Computed values

PBEsol+D3(BJ) run on In₄Al₃P₆As in No. 160, neutral V_In (site 2 of 4), 42-site supercell, all Δμ = 0 relative to the elemental phases (remark: doubtful: it includes the strain energy of another functional's geometry) finished: formation enthalpy = 4.32 eV